Computed values

compound & symmetry & system & functional & remark & result \\
\hline
ordered Zn₀.₆Hg₀.₄S₀.₈Te₀.₂ & Imm2, No. 44 & +0.8% biaxial strain in the (001) plane & Stillinger-Weber (force field) & - & strain energy E_s 0.895 meV/atom; mean biaxial stress (tension positive) 0.771 GPa \\
ordered KInS₁.₅Te₀.₅ & C2, No. 5 & -1% biaxial strain in the (010) plane & PBEsol & - & strain energy E_s 0.835 meV/atom; mean biaxial stress (tension positive) -0.399 GPa \\
Mn3 Sn2 & Pnma, No. 62 & +3.6% shear strain between [100] and [010] & r²SCAN & doubtful & strain energy E_s 4.490 meV/atom; τ 2.138 GPa \\
2H-strontium nickelate & - & -1.5% uniaxial strain along [1-100] & r²SCAN+rVV10 & - & strain energy E_s 1.509 meV/atom; tension-positive uniaxial stress -2.772 GPa \\
moganite (silica) & C2/c, No. 15 & +1.6% biaxial strain in the (010) plane, other dimensions held & r²SCAN & - & strain energy E_s 1.140 meV/atom; mean biaxial stress (tension positive) 1.339 GPa \\
C1 F2 Sc2 & R3̄m, No. 166 & +2.25% shear strain between [11-20] and [0001] & SevenNet-0+D3(BJ) (machine-learned potential) & - & strain energy E_s 1.024 meV/atom; τ 1.091 GPa \\
FeB-type titanium monosilicide & - & +4.5% shear strain between [010] and [001] & PET-OMAD-S (machine-learned potential) & - & strain energy E_s 7.970 meV/atom; τ 3.926 GPa \\
O7 Sr1 Ti3 & P2₁/m, No. 11 & +1% uniaxial strain along [100] & rigid-ion Morse (force field) & - & strain energy E_s 0.516 meV/atom; tension-positive uniaxial stress 1.320 GPa \\